SevenNet-0 (machine-learned potential) run on Hf4PdCu (P4/mmm) finished: lowest zone-center optical phonon frequency (negative if imaginary) = 44.94 1/cm